First-principles data

K2TiTeO6 [Fm-3m] by DFT (r2SCAN) -> density 4.870 g/cm³, mean distance to the nearest neighbour 2.101 Å, lattice constant a 7.813 Å, mean distance from the Ti site to its 6 nearest neighbours 1.976 Å